Computed values

ordered Mg0.5Zn0.5O (#123) by GGA-PBEsol -> largest normal-mode wavenumber at the simulation cell's Brillouin-zone center 498.6 cm-1, E_mix (ref. MgO and ZnO, both Fm-3m) -8.220 meV/atom
Ca2Mg2CdCuS6 (#157) by PET-OMat-S (machine-learned potential) -> largest normal-mode wavenumber at the simulation cell's Brillouin-zone center 300.7 cm-1
ordered In0.5Al0.5Se, two-dimensional (2D) nanosheet by GGA-PBEsol -> largest normal-mode wavenumber at the simulation cell's Brillouin-zone center 380.0 cm-1
SrPbTiSnO6 (#160) by GGA-PBE -> largest normal-mode wavenumber at the simulation cell's Brillouin-zone center 771.2 cm-1
ordered GaSe0.5S0.5, two-dimensional (2D) nanosheet by MACE-MPA-0 (machine-learned potential) -> largest normal-mode wavenumber at the simulation cell's Brillouin-zone center 300.4 cm-1
rocksalt lithium chloride (#225) by r²SCAN -> largest normal-mode wavenumber at the simulation cell's Brillouin-zone center 237.6 cm-1
Ta6SnPb (#200) by GGA-PBEsol -> largest normal-mode wavenumber at the simulation cell's Brillouin-zone center 184.7 cm-1
FePbGeTaO6 (#216) by SevenNet-l3i5 (machine-learned potential) -> largest normal-mode wavenumber at the simulation cell's Brillouin-zone center 818.1 cm-1
ordered Al0.5Ga0.5Sb (#115) by GGA-PBEsol -> largest normal-mode wavenumber at the simulation cell's Brillouin-zone center 325.8 cm-1, E_mix (ref. GaSb and AlSb, both F-43m) 4.151 meV/atom
LiH2OBr (#63) by GGA-PBEsol -> largest normal-mode wavenumber at the simulation cell's Brillouin-zone center 3328 cm-1
AgSe3 (#229) by GGA-PBE -> largest normal-mode wavenumber at the simulation cell's Brillouin-zone center 155.4 cm-1
SrGaGeH (P3m1) by r²SCAN -> largest normal-mode wavenumber at the simulation cell's Brillouin-zone center 1206 cm-1
Sn3Si2GeO12 (#3) by rigid-ion Morse (force field) -> largest normal-mode wavenumber at the simulation cell's Brillouin-zone center 989.9 cm-1
TiSiN2O (#9) by GGA-PBEsol -> largest normal-mode wavenumber at the simulation cell's Brillouin-zone center 949.4 cm-1
CuAu-ordered GaAs0.5P0.5 by GGA-PBE -> largest normal-mode wavenumber at the simulation cell's Brillouin-zone center 331.5 cm-1, E_mix (ref. GaAs and GaP, both F-43m) 9.506 meV/atom
NbHfV2O8 (#21) by MACE-MPA-0 (machine-learned potential) -> largest normal-mode wavenumber at the simulation cell's Brillouin-zone center 757.0 cm-1
TaMo3S8, two-dimensional (2D) nanosheet by MACE-MPA-0 (machine-learned potential) -> largest normal-mode wavenumber at the simulation cell's Brillouin-zone center 411.0 cm-1
In2GaB3N3P3 (#157) by GGA-PBE -> largest normal-mode wavenumber at the simulation cell's Brillouin-zone center 873.0 cm-1
V2CoNi3Sn2 (#224) by MACE-MPA-0 (machine-learned potential) -> largest normal-mode wavenumber at the simulation cell's Brillouin-zone center 223.7 cm-1
ordered BiSbSe0.5S2.5, two-dimensional (2D) nanosheet by PET-OMAD-S (machine-learned potential) -> largest normal-mode wavenumber at the simulation cell's Brillouin-zone center 274.3 cm-1
Ca2ScVO6 (#87) by GGA-PBEsol -> largest normal-mode wavenumber at the simulation cell's Brillouin-zone center 809.1 cm-1
Sr6Ca3La5 (#6) by PET-OMAD-S (machine-learned potential) -> largest normal-mode wavenumber at the simulation cell's Brillouin-zone center 163.1 cm-1, E_mix (ref. Sr3Ca4 and Sr3La4, both R3m) 63.93 meV/atom
ordered ZnTe0.25S0.75 (#215) by PET-MAD-S 1.6+D3(BJ) (machine-learned potential) -> largest normal-mode wavenumber at the simulation cell's Brillouin-zone center 294.6 cm-1, E_mix (ref. ZnTe and ZnS, both F-43m) 54.24 meV/atom
ordered HfSn0.5Si0.5O4 (#25) by SevenNet-l3i5 (machine-learned potential) -> largest normal-mode wavenumber at the simulation cell's Brillouin-zone center 1024 cm-1
YIn3As2Br6 (#69) by MACE-MPA-0 (machine-learned potential) -> largest normal-mode wavenumber at the simulation cell's Brillouin-zone center 193.6 cm-1
bismuthinite (bismuth(III) sulfide) by r²SCAN -> largest normal-mode wavenumber at the simulation cell's Brillouin-zone center 305.1 cm-1
CsNaSe (#216) by PET-OMAD-S (machine-learned potential) -> largest normal-mode wavenumber at the simulation cell's Brillouin-zone center 112.4 cm-1
Ca2TiSnO6 (#87) by rigid-ion Morse (force field) -> largest normal-mode wavenumber at the simulation cell's Brillouin-zone center 889.0 cm-1
Li4Sr3PbN4 (#121) by PET-OMat-S (machine-learned potential) -> largest normal-mode wavenumber at the simulation cell's Brillouin-zone center 633.3 cm-1
In2Ga2SbP3 (Cmm2) by r²SCAN -> largest normal-mode wavenumber at the simulation cell's Brillouin-zone center 325.5 cm-1, E_mix (ref. In4SbP3 and Ga4SbP3, both P-43m) 24.44 meV/atom
ordered In0.5Ga0.5As0.75P0.25 (#42) by PET-OMat-S (machine-learned potential) -> largest normal-mode wavenumber at the simulation cell's Brillouin-zone center 306.2 cm-1, E_mix (ref. InGaAs2 and InGaP2, both P-4m2) 3.836 meV/atom
Pb6Sn4SeS3Te6 (C2) by MACE-MPA-0 (machine-learned potential) -> largest normal-mode wavenumber at the simulation cell's Brillouin-zone center 192.5 cm-1